[HISS] Si dangling bond (backed by two Si and one O) near the interface of SiO2 on Si(001) under 1.5% biaxial compression, 0.7 Å into the Si from interface 2, total charge 0, reaction: Si• + H2 → Si-H + H (remark: one path at one site in one model; the released atom ends up bonded, not free; the same calculation in HSE06 missed its lab check): energy of the initial state relative to the neutral dangling bond alone and H2 in the gas = 0.60 eV, energy of the transition state relative to the neutral dangling bond alone and H2 in the gas = 1.18 eV, energy of the final state relative to the neutral dangling bond alone and H2 in the gas = 0.64 eV